First-principles data

Cu<sub>4</sub>TiTe<sub>3</sub>S (Cm, #8) | PBEsol | orientationally averaged effective hole mass (harmonic average) 0.604 m0 | G<sub>H</sub> 31.33 GPa | Young's modulus (Voigt–Reuss–Hill average) 81.50 GPa | highest zone-center phonon frequency of the computed cell 396.4 cm⁻¹ | ΔH<sub>mix</sub> relative to Cu<sub>4</sub>TiS<sub>4</sub> (I-42m) and Cu<sub>4</sub>TiTe<sub>4</sub> (I-42m) 14.36 meV atom⁻¹ | Poisson's ratio (Hill) 0.300
MgTiSe<sub>3</sub> (R-3, #148), in the MgSiSe<sub>3</sub> lattice | r2SCAN (remark: without LO-TO splitting) | highest optical phonon frequency at Γ 320 cm⁻¹